* Pb6S5 (#12), holes: r²SCAN + spin-orbit coupling (remark: The undoped crystal's own electrons and holes change the coefficient by 10 μV/K or more up to 10²⁰ per cm³ at 300 K, up to 10²⁰ at 600 K and up to 10²¹ at 900 K, and the second set's often at heavier doping and lower temperature too. Those values, of which some even have their sign reversed, hang on the overlap, and on giving electrons and holes the same relaxation time. r2SCAN can close a real gap. HSE06 gives these bands no gap) thermoelectric power at 900 K and a carrier density of 1e+18 cm⁻³ -9 μV/K, thermoelectric power at 900 K and a carrier density of 1e+19 cm⁻³ -8 μV/K, thermoelectric power at 900 K and a carrier density of 1e+20 cm⁻³ 1 μV/K, thermoelectric power at 900 K and a carrier density of 1e+21 cm⁻³ 42 μV/K
* LaCuMgSe3 (#11), conduction electrons: r²SCAN + spin-orbit coupling (remark: The undoped crystal's own electrons and holes change the coefficient by 10 μV/K or more up to 10¹⁸ per cm³ at 900 K, and the second set's often at heavier doping and lower temperature too. Those values hang on the gap, and on giving electrons and holes the same relaxation time. r2SCAN usually makes a gap too narrow. HSE06 gives these bands a gap of 1.49 eV) thermoelectric power at 900 K and a carrier density of 1e+18 cm⁻³ -528 μV/K, thermoelectric power at 900 K and a carrier density of 1e+19 cm⁻³ -374 μV/K, thermoelectric power at 900 K and a carrier density of 1e+20 cm⁻³ -188 μV/K, thermoelectric power at 900 K and a carrier density of 1e+21 cm⁻³ -68 μV/K
* Sr4Nb2O9 (#176), holes: r²SCAN + spin-orbit coupling (remark: The holes are so heavy that they may hop rather than move in bands, which the calculation assumes) thermoelectric power at 900 K and a carrier density of 1e+18 cm⁻³ 831 μV/K, thermoelectric power at 900 K and a carrier density of 1e+19 cm⁻³ 632 μV/K, thermoelectric power at 900 K and a carrier density of 1e+20 cm⁻³ 434 μV/K, thermoelectric power at 900 K and a carrier density of 1e+21 cm⁻³ 235 μV/K
* K2NaAlP2 (Ibam), holes: r²SCAN + spin-orbit coupling thermoelectric power at 900 K and a carrier density of 1e+18 cm⁻³ 751 μV/K, thermoelectric power at 900 K and a carrier density of 1e+19 cm⁻³ 553 μV/K, thermoelectric power at 900 K and a carrier density of 1e+20 cm⁻³ 355 μV/K, thermoelectric power at 900 K and a carrier density of 1e+21 cm⁻³ 165 μV/K
* tetragonal cesium azide, holes: HSE06 + spin-orbit coupling thermoelectric power at 900 K and a carrier density of 1e+18 cm⁻³ 897 μV/K, thermoelectric power at 900 K and a carrier density of 1e+19 cm⁻³ 698 μV/K, thermoelectric power at 900 K and a carrier density of 1e+20 cm⁻³ 500 μV/K, thermoelectric power at 900 K and a carrier density of 1e+21 cm⁻³ 302 μV/K
* C14H16N14Zn (#12), conduction electrons: HSE06 + spin-orbit coupling thermoelectric power at 900 K and a carrier density of 1e+18 cm⁻³ -701 μV/K, thermoelectric power at 900 K and a carrier density of 1e+19 cm⁻³ -503 μV/K, thermoelectric power at 900 K and a carrier density of 1e+20 cm⁻³ -305 μV/K, thermoelectric power at 900 K and a carrier density of 1e+21 cm⁻³ -113 μV/K
* HgInPSe (#160), holes: r²SCAN + spin-orbit coupling (remark: The undoped crystal's own electrons and holes change the coefficient by 10 μV/K or more up to 10¹⁸ per cm³ at 300 K, up to 10¹⁹ at 600 K and up to 10¹⁹ at 900 K, and the second set's often at heavier doping and lower temperature too. Those values, of which some even have their sign reversed, hang on the gap, and on giving electrons and holes the same relaxation time. r2SCAN usually makes a gap too narrow. HSE06 gives these bands a gap of 0.55 eV) thermoelectric power at 900 K and a carrier density of 1e+18 cm⁻³ -88 μV/K, thermoelectric power at 900 K and a carrier density of 1e+19 cm⁻³ 133 μV/K, thermoelectric power at 900 K and a carrier density of 1e+20 cm⁻³ 260 μV/K, thermoelectric power at 900 K and a carrier density of 1e+21 cm⁻³ 117 μV/K
* Ba2Mg2Sb3 (#12), holes: HSE06 + spin-orbit coupling thermoelectric power at 900 K and a carrier density of 1e+18 cm⁻³ 150 μV/K, thermoelectric power at 900 K and a carrier density of 1e+19 cm⁻³ 360 μV/K, thermoelectric power at 900 K and a carrier density of 1e+20 cm⁻³ 195 μV/K, thermoelectric power at 900 K and a carrier density of 1e+21 cm⁻³ 31 μV/K
* calcium tellurate (#60), holes: r²SCAN + spin-orbit coupling (remark: The holes are so heavy that they may hop rather than move in bands, which the calculation assumes) thermoelectric power at 900 K and a carrier density of 1e+18 cm⁻³ 854 μV/K, thermoelectric power at 900 K and a carrier density of 1e+19 cm⁻³ 656 μV/K, thermoelectric power at 900 K and a carrier density of 1e+20 cm⁻³ 458 μV/K, thermoelectric power at 900 K and a carrier density of 1e+21 cm⁻³ 262 μV/K
* Hf2Ni2GaSb (I-42d), electrons: r²SCAN + spin-orbit coupling (remark: The undoped crystal's own electrons and holes change the coefficient by 10 μV/K or more up to 10¹⁸ per cm³ at 600 K and up to 10¹⁹ at 900 K, and the second set's often at heavier doping and lower temperature too. Those values hang on the gap, and on giving electrons and holes the same relaxation time. HSE06 gives these bands a gap of 0.50 eV) thermoelectric power at 900 K and a carrier density of 1e+18 cm⁻³ -158 μV/K, thermoelectric power at 900 K and a carrier density of 1e+19 cm⁻³ -271 μV/K, thermoelectric power at 900 K and a carrier density of 1e+20 cm⁻³ -298 μV/K, thermoelectric power at 900 K and a carrier density of 1e+21 cm⁻³ -130 μV/K
* barium metavanadate (#162), holes: r²SCAN + spin-orbit coupling thermoelectric power at 900 K and a carrier density of 1e+18 cm⁻³ 721 μV/K, thermoelectric power at 900 K and a carrier density of 1e+19 cm⁻³ 524 μV/K, thermoelectric power at 900 K and a carrier density of 1e+20 cm⁻³ 332 μV/K, thermoelectric power at 900 K and a carrier density of 1e+21 cm⁻³ 175 μV/K
* C6H10CdCl4N2 (#14), holes: r²SCAN + spin-orbit coupling thermoelectric power at 900 K and a carrier density of 1e+18 cm⁻³ 728 μV/K, thermoelectric power at 900 K and a carrier density of 1e+19 cm⁻³ 530 μV/K, thermoelectric power at 900 K and a carrier density of 1e+20 cm⁻³ 334 μV/K, thermoelectric power at 900 K and a carrier density of 1e+21 cm⁻³ 148 μV/K
* Sr2OTe (#129), holes: r²SCAN + spin-orbit coupling thermoelectric power at 900 K and a carrier density of 1e+18 cm⁻³ 701 μV/K, thermoelectric power at 900 K and a carrier density of 1e+19 cm⁻³ 503 μV/K, thermoelectric power at 900 K and a carrier density of 1e+20 cm⁻³ 308 μV/K, thermoelectric power at 900 K and a carrier density of 1e+21 cm⁻³ 136 μV/K
* C7H6CuIN4 (C2), holes: r²SCAN + spin-orbit coupling (remark: The undoped crystal's own electrons and holes change the coefficient by 10 μV/K or more up to 10¹⁸ per cm³ at 900 K, and the second set's often at heavier doping and lower temperature too. Those values hang on the gap, and on giving electrons and holes the same relaxation time. r2SCAN usually makes a gap too narrow. HSE06 gives these bands a gap of 2.79 eV; The holes are so heavy that they may hop rather than move in bands, which the calculation assumes) thermoelectric power at 900 K and a carrier density of 1e+18 cm⁻³ 755 μV/K, thermoelectric power at 900 K and a carrier density of 1e+19 cm⁻³ 584 μV/K, thermoelectric power at 900 K and a carrier density of 1e+20 cm⁻³ 385 μV/K, thermoelectric power at 900 K and a carrier density of 1e+21 cm⁻³ 184 μV/K
* Ca4Al6O12S (I-43m), electrons: r²SCAN + spin-orbit coupling thermoelectric power at 900 K and a carrier density of 1e+18 cm⁻³ -532 μV/K, thermoelectric power at 900 K and a carrier density of 1e+19 cm⁻³ -336 μV/K, thermoelectric power at 900 K and a carrier density of 1e+20 cm⁻³ -154 μV/K
* Ca5GeSe6 (#12), holes: r²SCAN + spin-orbit coupling thermoelectric power at 900 K and a carrier density of 1e+18 cm⁻³ 771 μV/K, thermoelectric power at 900 K and a carrier density of 1e+19 cm⁻³ 573 μV/K, thermoelectric power at 900 K and a carrier density of 1e+20 cm⁻³ 375 μV/K, thermoelectric power at 900 K and a carrier density of 1e+21 cm⁻³ 176 μV/K
* Rb2SiF6 (Fm-3m), holes: r²SCAN + spin-orbit coupling (remark: The holes are so heavy that they may hop rather than move in bands, which the calculation assumes) thermoelectric power at 900 K and a carrier density of 1e+18 cm⁻³ 907 μV/K, thermoelectric power at 900 K and a carrier density of 1e+19 cm⁻³ 709 μV/K, thermoelectric power at 900 K and a carrier density of 1e+20 cm⁻³ 510 μV/K, thermoelectric power at 900 K and a carrier density of 1e+21 cm⁻³ 310 μV/K
* Zr2TiSnO8 (#3), holes: HSE06 + spin-orbit coupling thermoelectric power at 900 K and a carrier density of 1e+18 cm⁻³ 862 μV/K, thermoelectric power at 900 K and a carrier density of 1e+19 cm⁻³ 664 μV/K, thermoelectric power at 900 K and a carrier density of 1e+20 cm⁻³ 466 μV/K, thermoelectric power at 900 K and a carrier density of 1e+21 cm⁻³ 271 μV/K
* Na2C6O4Br2·4H2O (#2), conduction electrons: r²SCAN + spin-orbit coupling (remark: The undoped crystal's own electrons and holes change the coefficient by 10 μV/K or more up to 10¹⁸ per cm³ at 900 K, and the second set's often at heavier doping and lower temperature too. Those values hang on the gap, and on giving electrons and holes the same relaxation time. r2SCAN usually makes a gap too narrow. HSE06 gives these bands a gap of 2.34 eV; The electrons are so heavy that they may hop rather than move in bands, which the calculation assumes) thermoelectric power at 900 K and a carrier density of 1e+18 cm⁻³ -621 μV/K, thermoelectric power at 900 K and a carrier density of 1e+19 cm⁻³ -544 μV/K, thermoelectric power at 900 K and a carrier density of 1e+20 cm⁻³ -346 μV/K, thermoelectric power at 900 K and a carrier density of 1e+21 cm⁻³ -137 μV/K
* rock-salt MgS (Fm-3m), electrons: r²SCAN + spin-orbit coupling thermoelectric power at 900 K and a carrier density of 1e+18 cm⁻³ -604 μV/K, thermoelectric power at 900 K and a carrier density of 1e+19 cm⁻³ -406 μV/K, thermoelectric power at 900 K and a carrier density of 1e+20 cm⁻³ -216 μV/K, thermoelectric power at 900 K and a carrier density of 1e+21 cm⁻³ -74 μV/K
* dolomite-type CaSn(BO3)2, holes: HSE06 + spin-orbit coupling thermoelectric power at 900 K and a carrier density of 1e+18 cm⁻³ 866 μV/K, thermoelectric power at 900 K and a carrier density of 1e+19 cm⁻³ 668 μV/K, thermoelectric power at 900 K and a carrier density of 1e+20 cm⁻³ 470 μV/K, thermoelectric power at 900 K and a carrier density of 1e+21 cm⁻³ 272 μV/K
* Ba2AuSb (#225), holes: r²SCAN + spin-orbit coupling (remark: The undoped crystal's own electrons and holes change the coefficient by 10 μV/K or more up to 10¹⁹ per cm³ at 900 K, and the second set's often at heavier doping and lower temperature too. Those values hang on the gap, and on giving electrons and holes the same relaxation time. r2SCAN usually makes a gap too narrow. HSE06 gives these bands a gap of 0.90 eV) thermoelectric power at 900 K and a carrier density of 1e+18 cm⁻³ 199 μV/K, thermoelectric power at 900 K and a carrier density of 1e+19 cm⁻³ 484 μV/K, thermoelectric power at 900 K and a carrier density of 1e+20 cm⁻³ 310 μV/K, thermoelectric power at 900 K and a carrier density of 1e+21 cm⁻³ 136 μV/K
* Hf2ZrNiPd3As4 (Pm), electrons: HSE06 + spin-orbit coupling thermoelectric power at 900 K and a carrier density of 1e+18 cm⁻³ 5 μV/K, thermoelectric power at 900 K and a carrier density of 1e+19 cm⁻³ 5 μV/K, thermoelectric power at 900 K and a carrier density of 1e+20 cm⁻³ -2 μV/K, thermoelectric power at 900 K and a carrier density of 1e+21 cm⁻³ -46 μV/K
* NASICON-type SrTi4(PO4)6, holes: r²SCAN + spin-orbit coupling (remark: The holes are so heavy that they may hop rather than move in bands, which the calculation assumes) thermoelectric power at 900 K and a carrier density of 1e+18 cm⁻³ 846 μV/K, thermoelectric power at 900 K and a carrier density of 1e+19 cm⁻³ 647 μV/K, thermoelectric power at 900 K and a carrier density of 1e+20 cm⁻³ 449 μV/K, thermoelectric power at 900 K and a carrier density of 1e+21 cm⁻³ 250 μV/K